At the LDA level, Ge-doped anatase TiO2 (2 Ge replacing Ti per 8 f.u.) (disorder modeled by one quasirandom cell (C2/m), optimized at zero stress, ideal anatase cell axes with b ≥ a, monodomain, 0 K, strain held constant) (remark: the same calculation in r2SCAN+rVV10 missed its lab check) shows a lowest principal static permittivity of 21.1, a middle principal static permittivity of 31.4 and a highest principal static permittivity of 33.6.

According to r2SCAN+rVV10 with PBEsol's Born charges and ε∞, perovskite SrTiO3 with 4 Sr replaced by Ca in a supercell of 8 formula units (one quasi-random cell, (001) film clamped to the lattice of SrRuO3, space group Pm, pseudocubic axes a ≤ b, single domain at 0 K and fixed strain) (remark: this method missed its lab check; the perovskite cell's tilts and polarity may come from its cation order; for one orientation of the dopants; the cell is polar, so this may be a frozen ferroelectric's response; omits the quantum motion that keeps real SrTiO3 non-polar) has a lowest principal static permittivity of 34.6, a middle principal static permittivity of 92.8 and a highest principal static permittivity of 179.

According to PBEsol, SrHfO3 with the perovskite structure (coherent (111) film at -2% biaxial strain, one P21/c domain, pseudocubic axes a, b, c from shortest to longest, 0 K, strain held constant) (remark: not checked against measurements) has a lowest principal static permittivity of 24.1, a middle principal static permittivity of 24.9 and a highest principal static permittivity of 29.8.

According to PBEsol, rs-MgO (16-f.u. supercell, 8 Mg replaced with Sr) (one SQS supercell relaxed to zero stress, P1 symmetry, apc ≤ bpc ≤ cpc, monodomain, fixed-strain response at T = 0 K) (remark: the same calculation in r2SCAN+rVV10 missed its lab check; r2SCAN+rVV10 misses the rise in permittivity seen in real (Be,Mg)O films) has a lowest principal static permittivity of 12.9, a middle principal static permittivity of 14.9 and a highest principal static permittivity of 16.6.

At the r2SCAN+rVV10 with PBEsol's Born charges and ε∞ level, perovskite BaTiO3 with 1 Ti replaced by Hf in a supercell of 8 formula units (unstressed R3m cell, pseudocubic setting a ≤ b ≤ c, monodomain, constant strain, 0 K) (remark: this method missed its lab check; the cell is polar, so this may be a frozen ferroelectric's response) shows a lowest principal static permittivity of 29.0, a middle principal static permittivity of 46.5 and a highest principal static permittivity of 46.5.

According to LDA, an anatase TiO2 supercell of 16 formula units with 1 Ca and 2 Ta substituting for Ti (most stable ordering identified (P1), optimized at zero stress, undistorted anatase axes labeled so that a ≤ b, single-domain state at 0 K and fixed strain) (remark: the same calculation in r2SCAN+rVV10 missed its lab check; the cell is polar, so this may be a frozen ferroelectric's response) has a lowest principal static permittivity of 24.9, a middle principal static permittivity of 53.2 and a highest principal static permittivity of 84.9.

According to PBEsol, a (110) superlattice of rock-salt MgO and CaO (2 and 2 cation planes in turn, stress-free, space group Pmmn, pseudocubic axes a ≤ b, single domain at 0 K and fixed strain) (remark: not checked against measurements; r2SCAN+rVV10 misses the rise in permittivity seen in real (Be,Mg)O films) has a lowest principal static permittivity of 12.8, a middle principal static permittivity of 13.6 and a highest principal static permittivity of 40.8.

According to PBEsol, the rutile polymorph of TiO2 (monodomain epitaxial (111) film, misfit strain -0.5%, C2/m symmetry, a ≤ b in the ideal rutile setting, at 0 K and constant strain) (remark: the same calculation in r2SCAN+rVV10 missed its lab check; functionals disagree over twofold along one direction; its symmetry isn't settled; undoped rutile TiO2 comes out much too soft) has a lowest principal static permittivity of 263, a middle principal static permittivity of 299 and a highest principal static permittivity of 760.

At the r2SCAN+rVV10 with PBEsol's Born charges and ε∞ level, TiO2 in the rutile structure with Ti partially replaced by La and W (2 and 1, respectively, in 8 formula units) (minimum-energy configuration among those tried, relaxed to σ = 0, SG P1, ideal rutile axes a ≤ b, one domain, 0 K, constant strain) (remark: this method missed its lab check; the rutile cell is partly reconstructed; undoped rutile TiO2 comes out much too soft) shows a lowest principal static permittivity of 15.2, a middle principal static permittivity of 21.4 and a highest principal static permittivity of 44.3.

At the r2SCAN+rVV10 with PBEsol's Born charges and ε∞ level, perovskite SrSnO3 ((001) film at +1% biaxial strain, space group Pnma, pseudocubic axes a ≤ b, single domain at 0 K and fixed strain) (remark: not checked against measurements) shows a lowest principal static permittivity of 15.2, a middle principal static permittivity of 15.8 and a highest principal static permittivity of 18.6.

At the LDA level, TiO2:Al (rutile, 2 Al_Ti + 1 V_O in 8 f.u.) (one stress-free SQS cell, Cm symmetry, axes of ideal rutile with a ≤ b, monodomain, T = 0 K, fixed strain) (remark: the same calculation in r2SCAN+rVV10 missed its lab check; undoped rutile TiO2 comes out much too soft) shows a lowest principal static permittivity of 31.6, a middle principal static permittivity of 40.5 and a highest principal static permittivity of 51.8.

At the r2SCAN+rVV10 with PBEsol's Born charges and ε∞ level, perovskite SrTiO3 with 1 Ti replaced by Hf in a supercell of 4 formula units (single-domain (001) thin film, +3% in-plane biaxial strain, P2 structure, pseudocubic notation with a ≤ b, 0 K, strain held fixed) (remark: this method missed its lab check; a very soft mode makes the permittivity uncertain normal to the film; for one orientation of the dopants; the cell is polar, so this may be a frozen ferroelectric's response; omits the quantum motion that keeps real SrTiO3 non-polar) shows a lowest principal static permittivity of 40.9, a middle principal static permittivity of 60.3 and a highest principal static permittivity of 164.

At the r2SCAN+rVV10 with PBEsol's Born charges and ε∞ level, Zr-doped rutile TiO2 (2 Zr replacing Ti in 8 formula units) (one quasi-random cell, stress-free, space group P1, the ideal rutile cell's axes a ≤ b, single domain at 0 K and fixed strain) (remark: this method missed its lab check; the cell is polar, so this may be a frozen ferroelectric's response; undoped rutile TiO2 comes out much too soft) shows a lowest principal static permittivity of 97.5, a middle principal static permittivity of 104 and a highest principal static permittivity of 151.

At the LDA level, a (001) superlattice of rutile TiO2 and SnO2 (1 and 1 cation planes in turn, stress-free, space group Cmm2, the ideal rutile cell's axes a ≤ b, single domain at 0 K and fixed strain) (remark: the same calculation in r2SCAN+rVV10 missed its lab check; the cell is polar, so this may be a frozen ferroelectric's response; undoped rutile TiO2 comes out much too soft) shows a lowest principal static permittivity of 19.0, a middle principal static permittivity of 25.2 and a highest principal static permittivity of 86.0.

At the PBEsol level, SrZrO3 with the perovskite structure (monodomain Pnma phase, (001) film biaxially strained by +1%, pseudocubic setting with a ≤ b, fixed-strain response at 0 K) (remark: not checked against measurements) shows a lowest principal static permittivity of 38.0, a middle principal static permittivity of 39.1 and a highest principal static permittivity of 46.7.

According to PBEsol, anatase TiO2 with 2 Sc for Ti and 2 Ta for Ti in 8 formula units (lowest arrangement found, stress-free, space group P-1, the ideal anatase cell's axes a ≤ b, single domain at 0 K and fixed strain) (remark: the same calculation in r2SCAN+rVV10 missed its lab check) has a lowest principal static permittivity of 17.7, a middle principal static permittivity of 54.7 and a highest principal static permittivity of 56.9.

According to r2SCAN+rVV10 with PBEsol's Born charges and ε∞, TiO2:Sc (rutile, 2 Sc_Ti + 1 V_O in 8 f.u.) (lowest-energy configuration found, (101) film epitaxially strained to RuO2, space group P1, ideal rutile axes, single domain at 0 K and constant strain) (remark: this method missed its lab check; undoped rutile TiO2 comes out much too soft) has a lowest principal static permittivity of 22.6, a middle principal static permittivity of 38.4 and a highest principal static permittivity of 49.2.

According to r2SCAN+rVV10 with PBEsol's Born charges and ε∞, BiAlO3 with the perovskite structure (unstressed R3c cell, pseudocubic setting a ≤ b ≤ c, monodomain, constant strain, 0 K) (remark: not checked against measurements; the cell is polar, so this may be a frozen ferroelectric's response) has a lowest principal static permittivity of 32.2, a middle principal static permittivity of 64.5 and a highest principal static permittivity of 64.7.

At the LDA level, rutile-phase TiO2 containing 1 Ba in place of Ti and 2 F in place of O per 16 formula units (minimum-energy configuration among those tried, relaxed to σ = 0, SG P1, ideal rutile axes a ≤ b, one domain, 0 K, constant strain) (remark: the same calculation in r2SCAN+rVV10 missed its lab check; the rutile cell is partly reconstructed; the rutile cell can't hold a distortion that may lower it; the cell is polar, so this may be a frozen ferroelectric's response; undoped rutile TiO2 comes out much too soft) shows a lowest principal static permittivity of 70.1, a middle principal static permittivity of 111 and a highest principal static permittivity of 263.

According to LDA, CaHfO3 with the perovskite structure (coherent (111) film at 0% biaxial strain, one P21/c domain, pseudocubic axes a, b, c from shortest to longest, 0 K, strain held constant) (remark: not checked against measurements) has a lowest principal static permittivity of 24.6, a middle principal static permittivity of 26.4 and a highest principal static permittivity of 41.0.

According to PBEsol, perovskite CaTiO3 with 1 Ti replaced by Hf in a supercell of 8 formula units (stress-free, space group P1, pseudocubic axes a ≤ b ≤ c, single domain at 0 K and fixed strain) (remark: the same calculation in r2SCAN+rVV10 missed its lab check; functionals disagree on how polar it is; the cell is polar, so this may be a frozen ferroelectric's response; r2SCAN+rVV10 overestimates undoped CaTiO3's permittivity) has a lowest principal static permittivity of 114, a middle principal static permittivity of 123 and a highest principal static permittivity of 173.

At the LDA level, TiO2 (rutile, 16 f.u.) with Sc-for-Ti substitution (×3) and interstitial Sc (×1) (minimum-energy configuration among those tried, relaxed to σ = 0, SG P1, ideal rutile axes a ≤ b, one domain, 0 K, constant strain) (remark: the same calculation in r2SCAN+rVV10 missed its lab check; the rutile cell can't hold a distortion that may lower it; undoped rutile TiO2 comes out much too soft) shows a lowest principal static permittivity of 32.2, a middle principal static permittivity of 53.7 and a highest principal static permittivity of 66.5.

According to PBEsol, the layered Ruddlesden-Popper perovskite Sr3Hf2O7 ((001) film at +2% biaxial strain, space group Cmc21, the ideal Ruddlesden-Popper cell's axes a ≤ b, single domain at 0 K and fixed strain) (remark: not checked against measurements; the cell is polar, so this may be a frozen ferroelectric's response) has a lowest principal static permittivity of 16.7, a middle principal static permittivity of 27.8 and a highest principal static permittivity of 49.7.

According to LDA, anatase TiO2 with 1 In for Ti and 1 Sb for Ti in 8 formula units (lowest arrangement found, stress-free, space group P1, the ideal anatase cell's axes a ≤ b, single domain at 0 K and fixed strain) (remark: the same calculation in r2SCAN+rVV10 missed its lab check; the cell is polar, so this may be a frozen ferroelectric's response) has a lowest principal static permittivity of 20.6, a middle principal static permittivity of 51.1 and a highest principal static permittivity of 150.